We ran r2SCAN on a (20-1)-oriented surface of GdIn6GaSe20 [No. 4] and found that its surface energy σ is 0.04 J m⁻².
We ran r2SCAN on a (001)-oriented surface of Zn8Al8BiAs7S8 [No. 8] (remark: may be polar) and found that its surface energy σ is 0.56 J m⁻².
We ran r2SCAN on a (001)-oriented surface of NaGdZn6V16O48 [No. 5] and found that its surface energy σ is 0.64 J m⁻².
We ran r2SCAN on the (100) surface of NiZnAs [Pnma] (no spin) and found that its surface energy σ is 0.84 J m⁻².
When a (031)-oriented surface of Zn24S23 [No. 6] is calculated with r2SCAN (remark: may be polar), the surface energy σ is 0.65 J m⁻².
We ran r2SCAN+rVV10 on the (10-15) surface of K2La5In2Te6 [P-3m1] and found that its surface energy σ is 0.55 J m⁻².
When a (001)-oriented surface of Gd2Zr2O7 [No. 9] is calculated with r2SCAN, the surface energy σ is 1.10 J m⁻².
We ran r2SCAN on a (100)-oriented surface of Ti2Ni4AlGe [No. 123] (no spin) and found that its surface energy σ is 1.83 J m⁻².
We ran r2SCAN on the (015) surface of Zr3TiWMnGe3 [Immm] and found that its surface energy σ is 1.92 J m⁻².
We ran r2SCAN+rVV10 on a (001)-oriented surface of Ta8Nb8InSe7 [No. 99] and found that its surface energy σ is 0.38 J m⁻².
When a (001)-oriented surface of Mg3In4Se9 [No. 5] is calculated with r2SCAN+rVV10, the surface energy σ is 0.62 J m⁻².
We ran r2SCAN+rVV10 on a (201)-oriented surface of KCaAgSnO4 [No. 14] and found that its surface energy σ is 0.95 J m⁻².
We ran r2SCAN on a (1-10)-oriented surface of Zn8Be8Ge16PN31 [No. 1] and found that its surface energy σ is 1.85 J m⁻².
We ran PBEsol on a (11-20)-oriented surface of Co3Ir2Zn2Ga4 [No. 164] (no spin) and found that its surface energy σ is 1.62 J m⁻².
When a (010)-oriented surface of MnFe3Ga [No. 11] is calculated with r2SCAN, the surface energy σ is 1.91 J m⁻².
Experiment gives Nb (Im-3m) a mean surface energy of 2.1 J/m² (high temperature, near melting point). When a (001)-oriented surface of Nb is calculated with r2SCAN, the surface energy σ is 2.42 J m⁻².